compound  symmetry  functional  remark  result
V<sub>4</sub>ZnSnC<sub>2</sub>  P-6m2  BEEF-vdW  doubtful: it includes the strain energy of another functional's geometry  ΔH<sub>f</sub> -0.3 eV/atom
Fe<sub>2</sub>NiB<sub>2</sub>  P4/mbm  DFT-PBEsol  -  DOS within ~0.2 eV of E<sub>F</sub> 0.851 states/eV per atom; spin polarization near the Fermi level -7.63 %; maximum spin magnetic moment on a single atom 1.462 μ_B; magnetocrystalline anisotropy energy (positive for an easy axis) -0.064 meV per atom; magnetocrystalline anisotropy energy density (positive for an easy axis) -1.244 MJ/m³; orbital magnetic moment μ<sub>L</sub> of the most magnetic species 0.018 μ_B
HfZrGe<sub>2</sub>O<sub>8</sub>  P-42m  DFT-r2SCAN  -  atomic volume 11 A^3/atom
CdSeO4  Cmcm  optPBE-vdW  -  theoretical bandgap 1.7 eV